surface reaction CHC(O)CHC_ads → CCHCO_ads + CH_ads over Mo(110)
functional: harmonic transition-state theory on r2SCAN+rVV10//rev-vdW-DF2
remark: the same calculation in rev-vdW-DF2 missed its lab check on barriers
log10 k_fwd (s⁻¹) at 200 °C: 6.7
log10 k_fwd (s⁻¹) at 300 °C: 7.9
log10 k_fwd (s⁻¹) at 400 °C: 8.7
log10 of the reverse rate constant in s⁻¹ at 300 °C, per site at unit coverages: 1.1

the reaction CFCOH* → CFCO* + H* on Ru(0001)
functional: harmonic transition-state theory on optB88-vdW//rev-vdW-DF2
remark: the same calculation in rev-vdW-DF2 missed its lab check on barriers
log10 k_fwd (s⁻¹) at 200 °C: 2.5
log10 k_fwd (s⁻¹) at 300 °C: 4.4
log10 k_fwd (s⁻¹) at 400 °C: 5.7
log10 of the reverse rate constant in s⁻¹ at 300 °C, per site at unit coverages: 1.7
log10 of the probability of reaction per surface impingement from the gas at 300 °C: 0.0